Computed values

MgTaSn [P4/nmm] by DFT (r2SCAN) → enthalpy of formation -0.12 eV atom⁻¹